MS-PBEl predicts that the (010) surface of Ni5Si [Pmmn] (10.9 Å film) (remark: doubtful: it includes the strain energy of another functional's geometry) has a surface energy per unit area of 2.39 J/m^2.
r2SCAN meta-GGA predicts that a (110) slab of tetragonal Ir1 Nb8 [No. 139] (13.7 Å thick film) has a surface energy per unit area of 2.53 J/m^2.
r2SCAN+SOC predicts that a (010) slab of monoclinic Ag1 Ge1 P3 Si1 [No. 8] (3.8 Å thick film) (remark: doubtful: it includes the strain energy of another functional's geometry) has a surface energy per unit area of 0.60 J/m^2.
DFT (PBEsol) gives a (101) slab of tetragonal Cu2 La1 Zn4 [No. 139] (4.0 Å thick film) a surface energy per unit area of 1.40 J/m^2.
r2SCAN meta-GGA gives a (010) slab of monoclinic Mo2 N3 [No. 8] (12.8 Å thick film) a surface energy per unit area of 2.46 J/m^2.
PET-MAD-S 1.6 (machine-learned potential) predicts that a (11-20) slab of hexagonal La1 P1 Pd1 [No. 194] (8.5 Å thick film) has a surface energy per unit area of 1.30 J/m^2.
r2SCAN meta-GGA gives the (0001) surface of Mg3La [P63/mmc] (10.5 Å film) a surface energy per unit area of 0.77 J/m^2.
DFT (PBEsol) gives a (100) slab of tetragonal Bi1 Se1 Y1 [No. 129] (10.6 Å thick film) a surface energy per unit area of 0.58 J/m^2.
MACE-MPA-0 (machine-learned potential) predicts that a (110) slab of tetragonal Nb4 Ru5 Zn1 [No. 123] (4.4 Å thick film) has a surface energy per unit area of 1.77 J/m^2.
HSE06 hybrid DFT gives a (010) slab of orthorhombic Ba5 In2 Zn1 [No. 55] (21.2 Å thick film) (remark: doubtful: it includes the strain energy of another functional's geometry) a surface energy per unit area of 0.29 J/m^2.
vdW-DF3-opt2 predicts that the (10-10) surface of CaCuSn [P-62m] (6.4 Å film) (remark: doubtful: it includes the strain energy of another functional's geometry) has a surface energy per unit area of 1.02 J/m^2.
HSE12 predicts that a (110) slab of Heusler Rh2NiSn (8.6 Å thick film) (remark: doubtful: it includes the strain energy of another functional's geometry) has a surface energy per unit area of 0.69 J/m^2.
r2SCAN+SOC gives a (100) slab of monoclinic Cu5 Ru1 [No. 12] (3.8 Å thick film) (remark: doubtful: it includes the strain energy of another functional's geometry) a surface energy per unit area of 1.84 J/m^2.
DFT (PBEsol) predicts that a (001) slab of monoclinic N1 Ti1 V1 [No. 14] (8.6 Å thick film) has a surface energy per unit area of 3.01 J/m^2.
HSE06 hybrid DFT gives a (11-20) slab of rhombohedral Co1 In2 Ni1 Sb2 [No. 160] (8.7 Å thick film) (remark: doubtful: it includes the strain energy of another functional's geometry) a surface energy per unit area of 0.84 J/m^2.
MACE-MPA-0 (machine-learned potential) gives a (110) slab of cubic Al2 Ir1 Rh1 [No. 225] (4.2 Å thick film) a surface energy per unit area of 2.03 J/m^2.
DFT (PBEsol) gives a (10-10) slab of hexagonal Al6 Ir1 Si2 [No. 189] (11.5 Å thick film) a surface energy per unit area of 1.06 J/m^2.
SevenNet-0 (machine-learned potential) predicts that a (11-20) slab of rhombohedral Ge1 Mg1 O6 Y2 [No. 148] (10.8 Å thick film) has a surface energy per unit area of 1.01 J/m^2.
DFT (PBEsol) gives a (0001) slab of hexagonal Pd3 V1 [No. 194] (8.8 Å thick film) a surface energy per unit area of 1.82 J/m^2.
HSE06 hybrid DFT gives a (101) slab of tetragonal Ca3 La4 [No. 139] (3.7 Å thick film) (remark: doubtful: it includes the strain energy of another functional's geometry) a surface energy per unit area of 0.64 J/m^2.
PET-OMat-S (machine-learned potential) predicts that a (11-20) slab of trigonal Ga2 Ir2 Mg1 Sc1 [No. 164] (6.5 Å thick film) has a surface energy per unit area of 1.41 J/m^2.
PET-OMat-S (machine-learned potential) gives the (110) surface of Sc3Ir2Sn [P4/mmm] (8.8 Å film) a surface energy per unit area of 1.22 J/m^2.
HSE06 hybrid DFT predicts that a (110) slab of tetragonal ZnCN2 (zinc cyanamide) [No. 122] (15.5 Å thick film) has a surface energy per unit area of 0.34 J/m^2.
WC gives a (001) slab of tetragonal B4 Co4 La1 [No. 86] (5.6 Å thick film) (remark: doubtful: it includes the strain energy of another functional's geometry) a surface energy per unit area of 2.90 J/m^2.
r2SCAN+D4 predicts that a (10-10) slab of rhombohedral ordered In0.5Ga0.5O [No. 166] (3.5 Å thick film) has a surface energy per unit area of 1.33 J/m^2.
PET-OMat-S (machine-learned potential) predicts that a (311) slab of cubic Au1 In2 [No. 225] (9.9 Å thick film) has a surface energy per unit area of 0.62 J/m^2.
r2SCAN meta-GGA predicts that a (100) slab of tetragonal Ir1 O4 Rb4 [No. 87] (12.2 Å thick film) (remark: not the ground state) has a surface energy per unit area of 0.51 J/m^2.
SCAN+rVV10 gives a (100) slab of tetragonal Al4 As4 Ga1 Sb1 [No. 119] (6.1 Å thick film) (remark: doubtful: it includes the strain energy of another functional's geometry) a surface energy per unit area of 0.92 J/m^2.
HSEsol gives a (010) slab of orthorhombic Ca1 Cl1 Cs2 I3 [No. 71] (9.1 Å thick film) (remark: doubtful: it includes the strain energy of another functional's geometry) a surface energy per unit area of 0.14 J/m^2.
r2SCAN meta-GGA gives a (100) slab of tetragonal Co5 Ir1 Ni1 [No. 107] (6.3 Å thick film) a surface energy per unit area of 2.53 J/m^2.
HSE06 hybrid DFT gives a (001) slab of monoclinic Au1 Cs1 S1 Se2 [No. 15] (10.6 Å thick film) a surface energy per unit area of 0.06 J/m^2.
DFT-LDA gives a (001) slab of cubic TlAt (thallium astatide) [No. 225] (3.5 Å thick film) (remark: doubtful: it includes the strain energy of another functional's geometry) a surface energy per unit area of 0.19 J/m^2.